Computed values

optB88-vdW//r²SCAN+rVV10 run on pristine Ru(0001), bis(ethylcyclopentadienyl)ruthenium adsorbed on a full inhibitor layer of 1-hexene (bound by BuCHCH2 → C6H11* + ½ H2; 4.4 per nm²), 1.57 nm² of surface per supercell (remark: not checked against measurements) finished: E_ads of the molecule (negative = bound) = -1.05 eV
r²SCAN+rVV10 run on bare TiN(100), Mo(CO)6 adsorbed on a full inhibitor layer of trimethoxy(propyl)silane (bound by Si(nPr)(OMe)3 → SiC5H13O2* + CH3O*; 1.7 per nm²), 1.78 nm² cell (remark: not checked against measurements) finished: E_ads of the molecule (negative = bound) = -0.64 eV
rev-vdW-DF2//r²SCAN+rVV10 run on pristine Cu(111), tetrakis(dimethylamido)hafnium adsorbed on a full inhibitor layer of octylphosphonic acid (bound by OctPO3H2 → PC8H18O3* + ½ H2; 5.4 per nm²), 1.48 nm² of surface per supercell (remark: not checked against measurements) finished: E_ads of the molecule (negative = bound) = -0.47 eV
optB88-vdW//r²SCAN+rVV10 run on pristine W(110), (cyclopentadienyl)tris(dimethylamido)hafnium adsorbed on a full inhibitor layer of butyltrihydroxysilane (bound by Si(nBu)(OH)3 → SiC4H11O3* + ½ H2; 5.4 per nm²), less one molecule per cell,, 1.48 nm² of surface per supercell (remark: not checked against measurements; the reference layer relaxed to a lower form) finished: E_ads of the molecule (negative = bound) = -0.98 eV
optB88-vdW//r²SCAN+rVV10 run on amorphous HfO2 with 6.7 OH per nm², trimethylindium adsorbed on a full inhibitor layer of (dimethylamino)trimethylsilane (bound by SiMe3(NMe2) + H* → SiC3H9* + C2H7N; 2.5 per nm²), 1.19 nm² cell (remark: not checked against measurements; one patch of a glass that a learned potential made) finished: E_ads of the molecule (negative = bound) = -0.65 eV
r²SCAN+rVV10 run on native oxide of Co metal (wurtzite CoO(0001) model, 5.7 bridging OH groups per nm²), H2 adsorbed on a full inhibitor layer of ethanol (bound by EtOH + OH* → C2H5O* + H2O; 5.7 per nm²), 1.40 nm² of surface per supercell (remark: this method missed its lab check on layers' densities and losses; includes a rearrangement of the surface; the reference surface relaxed to a lower form) finished: E_ads of the molecule (negative = bound) = -0.04 eV
optB88-vdW//r²SCAN+rVV10 run on Si0.5Ge0.5(100) whose mixed Si-Ge dimers bear OH on Si and H on Ge, on alternating sides of the row, MoO2Cl2 adsorbed, 1.22 nm² of surface per supercell (remark: not checked against measurements; a lower, reacted state exists; one random arrangement of the alloy) finished: E_ads of the molecule (negative = bound) = -0.92 eV
ωB97M-V//r²SCAN+rVV10 run on dried amorphous SiO2, with strained, exposed Si and 1.4 free OH per nm², tricarbonyl(trimethylenemethane)ruthenium adsorbed on a full inhibitor layer of butanethiol (bound by BuSH → C4H9S* + H*; 0.7 per nm²), 1.45 nm² cell (remark: not checked against measurements; one patch of a glass that a learned potential made; the slab has a lower form) finished: E_ads of the molecule (negative = bound) = -0.79 eV
optB88-vdW//r²SCAN+rVV10 run on rutile SnO2(110) terminated by 4.7 terminal and 4.7 bridging OH groups per nm², bis(ethylcyclopentadienyl)ruthenium adsorbed on a full inhibitor layer of (dimethylamino)trimethylsilane (bound by SiMe3(NMe2) + H* → SiC3H9* + C2H7N; 2.3 per nm²), less one molecule per cell,, 1.29 nm² of surface per supercell (remark: not checked against measurements; sensitive to the slab's thickness) finished: E_ads of the molecule (negative = bound) = -1.31 eV
rev-vdW-DF2//r²SCAN+rVV10 run on amorphous Al2O3 with 7.2×10¹⁴ OH/cm², MoCl5 adsorbed on a full inhibitor layer of 2,2,6,6-tetramethyl-3,5-heptanedione (enol) (bound by Hthd + OH* → C11H19O2* + H2O; 1.8 per nm²), less one molecule per cell,, 1.11 nm² of surface per supercell (remark: not checked against measurements; energies may be too low, as the slab itself rearranged; one patch of a glass that a learned potential made; the slab has a lower form) finished: E_ads of the molecule (negative = bound) = -1.85 eV
optB88-vdW//r²SCAN+rVV10 run on β-Si3N4(0001) slab with surface densities of 6.0 nm⁻² for Cl and 6.0 nm⁻² for NH, tetrakis(ethylmethylamido)hafnium adsorbed, 1.50 nm² of surface per supercell (remark: not checked against measurements) finished: E_ads of the molecule (negative = bound) = -0.90 eV
r²SCAN+rVV10 run on bare Si-Co-Si-terminated CoSi2(111) surface, MoCl5 adsorbed on a full inhibitor layer of (dimethylamino)trimethylsilane (bound by SiMe3(NMe2) → SiC5H14N* + H*; 2.7 per nm²), 1.10 nm² of surface per supercell (remark: not checked against measurements; the adsorbed precursor is ionized, so this holds only at about one per cell) finished: E_ads of the molecule (negative = bound) = -1.14 eV
ωB97M-V//r²SCAN+rVV10 run on amorphous Ta2O5 with 4.7 OH per nm², carrying the product of O-H* + RuCpEt(CO)2 → O-Ru(C5H5)(CO)2* + C2H6, H2 adsorbed, 1.27 nm² cell (remark: not checked against measurements; one patch of a glass that a learned potential made; the slab has a lower form) finished: E_ads of the molecule (negative = bound) = -0.10 eV
optB88-vdW//r²SCAN+rVV10 run on bare Mo(110), diethylzinc adsorbed on a full inhibitor layer of butanethiol (bound by BuSH → C4H9S* + ½ H2; 5.9 per nm²), less one molecule per cell,, 1.54 nm² cell (remark: not checked against measurements) finished: E_ads of the molecule (negative = bound) = -0.55 eV
HSE06-D3(BJ)//r²SCAN+rVV10 run on amorphous MoO3 slab with a surface OH density of 4.1 per nm², modeling the native oxide on molybdenum, tetrakis(dimethylamido)hafnium adsorbed on a full inhibitor layer of bis(dimethylamino)dimethylsilane (bound by SiMe2(NMe2)2 + H* → SiC4H12N* + C2H7N; 2.0 per nm²), less one molecule per cell,, 1.46 nm² of surface per supercell (remark: not checked against measurements; its electronic state is in doubt; one patch of a glass that a learned potential made) finished: E_ads of the molecule (negative = bound) = -1.97 eV
rev-vdW-DF2//r²SCAN+rVV10 run on native oxide of tungsten, modeled as amorphous WO3 with 4.1 OH per nm², MoCl5 adsorbed on a full inhibitor layer of 3-hexyne (bound by hexyne + H* → C6H11*; 2.7 per nm²), 1.46 nm² of surface per supercell (remark: not checked against measurements; one patch of a glass that a learned potential made) finished: E_ads of the molecule (negative = bound) = -0.67 eV
r²SCAN+rVV10 run on amorphous-like RuO2 layer on Ru(0001) with 3.8 surface OH per nm² (modelling Ru's native oxide), H2 adsorbed on a full inhibitor layer of bis(dimethylamino)dimethylsilane (bound by SiMe2(NMe2)2 + H* → SiC4H12N* + C2H7N; 1.9 per nm²), 1.57 nm² of surface per supercell (remark: this method missed its lab check on layers' densities and losses; one patch of a glass that a learned potential made; the reference surface relaxed to a lower form) finished: E_ads of the molecule (negative = bound) = -0.06 eV